Calculated properties

compound  symmetry  case  lab value  functional  result
infinite-layer CaCoO2  P4/mmm, #123  -  -  PBE  lattice constant a 3.808 Å; lattice constant c 3.242 Å; density 4.628 g/cm³; mean distance to the nearest neighbour 2.053 Å; mean distance from Ca to its 8 nearest neighbours 2.500 Å
InTe  -  2D sheet, bilayer, 0° twist, Te atop Te  -  PBE+D3(BJ)  lattice constant a 4.288 Å; mean distance to the nearest neighbour 2.815 Å; height between the outermost atoms 15.24 Å; spacing of the two layers' centres 9.637 Å
InS  -  sheet, two layers, turned 180°, S over a hollow  -  PBE+D3(BJ)  lattice constant a 3.873 Å; mean distance to the nearest neighbour 2.533 Å; height between the outermost atoms 13.19 Å; spacing of the two layers' centres 8.011 Å
InGaTe2  -  sheet  -  PBE+D3(BJ)  lattice constant a 4.178 Å; mean distance to the nearest neighbour 2.691 Å; height between the outermost atoms 5.326 Å
PrSbTe  P4/nmm, #129  -  -  PBEsol  lattice constant a 4.306 Å; lattice constant c 9.156 Å; density 7.634 g/cm³; mean distance to the nearest neighbour 3.120 Å; mean distance from Sb to its 8 nearest neighbours 3.184 Å
PtAgCu2  P4/mmm  -  -  PBEsol  lattice constant a 4.329 Å; lattice constant c 2.883 Å; density 13.22 g/cm³; mean distance to the nearest neighbour 2.600 Å; mean distance from Pt to its 14 nearest neighbours 2.772 Å
GaCBr  -  sheet  -  PBE+D3(BJ)  lattice constant a 3.412 Å; mean distance to the nearest neighbour 2.074 Å; height between the outermost atoms 6.934 Å
CdI2  -  2D sheet, double layer, interlayer rotation 180°, I over a subsurface I site  -  PBE+D3(BJ)  lattice constant a 4.239 Å; mean distance to the nearest neighbour 2.999 Å; height between the outermost atoms 10.33 Å; spacing of the two layers' centres 6.862 Å
ordered In0.5Ga0.5Sb  P3m1, #156  -  -  PBEsol  lattice constant a 4.454 Å; lattice constant c 7.351 Å; density 5.628 g/cm³; mean distance to the nearest neighbour 2.698 Å; mean distance from In to its 4 nearest neighbours 2.788 Å
TlGaSeTe  R3m, #160  -  -  PBE+D3(BJ)  lattice constant a 4.096 Å; lattice constant c 24.75 Å; density 6.659 g/cm³; mean distance to the nearest neighbour 2.664 Å; mean distance from Ga to its 4 nearest neighbours 2.590 Å
TaS2  -  sheet, two layers, parallel, S over a deeper S  -  PBE+D3(BJ)  lattice constant a 3.336 Å; mean distance to the nearest neighbour 2.467 Å; height between the outermost atoms 8.901 Å; spacing of the two layers' centres 5.810 Å
TiCoPtCu  Pmmm, #47  -  -  PBEsol  lattice constant a 3.511 Å; lattice constant b 3.711 Å; lattice constant c 3.888 Å; density 11.98 g/cm³; mean distance to the nearest neighbour 2.554 Å; mean distance from Co to its 12 nearest neighbours 2.620 Å
FeCoB2  Pmn21  -  -  PBE  lattice constant a 2.992 Å; lattice constant b 5.314 Å; lattice constant c 3.960 Å; density 7.196 g/cm³; mean distance to the nearest neighbour 1.960 Å; mean distance from Co to its 7 nearest neighbours 2.112 Å
Pt  Fm-3m, #225  -  a = 3.924 Å (fcc), density 21.4 g/cm³ (cubic)  PBEsol  lattice constant a 3.917 Å; density 21.56 g/cm³; mean distance to the nearest neighbour 2.770 Å; mean distance from Pt to its 12 nearest neighbours 2.770 Å
cubic LaAlO3  -  -  a = 3.792 Å (cubic, cubic cell); LaAlO3 (perovskite, R-3c): density 6.532 g/cm³ (from unit-cell volume)  r²SCAN  lattice constant a 3.784 Å; density 6.556 g/cm³; mean distance to the nearest neighbour 2.049 Å; mean distance from La to its 12 nearest neighbours 2.676 Å
WSTe  -  2D sheet  -  r2SCAN+D3(BJ)  lattice constant a 3.349 Å; mean distance to the nearest neighbour 2.523 Å; height between the outermost atoms 3.370 Å